Calculated properties

pre-reaction complex of the gas-phase protolysis SiH2I2 + (CH3)2NNH2 → SiHI2NHN(CH3)2 + H2, singlet | ωB97X-D3(BJ) | entropy with respect to the infinitely separated reactants (298 K, 1 bar): -172.2 J/(mol K) | Hirshfeld charge of the first reactant fragment: -0.21 e
the reactant complex of the gas-phase ligand exchange Ru(acac)2(CO)2 + AlH3 → RuH(acac)(CO)2 + AlH2(acac), singlet; acac: acetylacetonate | ωB97X-D3(BJ) | entropy with respect to the infinitely separated reactants (298 K, 1 bar): -157.6 J/(mol K) | Hirshfeld charge of the first reactant fragment: 0.34 e
intermediate of the gas-phase ligand exchange Ni(tmeda)Cl2 + AlI3 → Ni(tmeda)ClI + AlClI2, triplet, with both the old and the new bonds; tmeda: tetramethylethylenediamine | ωB97X-D3(BJ) | entropy with respect to the infinitely separated reactants (298 K, 1 bar): -191.3 J/(mol K) | Hirshfeld charge of the first reactant fragment: 0.17 e | net spin population (α − β) on the first reactant moiety: 1.93
intermediate in the gas-phase ligand-exchange reaction W(CH3)F5 + Al(CH3)3 → W(CH3)2F4 + Al(CH3)2F, singlet, with both the old and the new bonds | ωB97X-D3(BJ) | entropy with respect to the infinitely separated reactants (298 K, 1 bar): -201.9 J/(mol K) | Hirshfeld charge of the first reactant fragment: -0.16 e
reactant complex of the gas-phase abstraction Al(CH3CH(CH3)O)(CH3)2 + F → Al(CH3CH(CH2)O)(CH3)2 + HF, doublet | ωB97X-D3(BJ) | entropy with respect to the infinitely separated reactants (298 K, 1 bar): -125.0 J/(mol K) | Al···F separation in the additional bonding contact between the reactants: 1.67 angstrom | MBO(Al–F) for the additional bond between reactants 1 and 2: 1.03 | Hirshfeld charge of the first reactant fragment: 0.32 e | net spin population (α − β) on the first reactant moiety: 0.98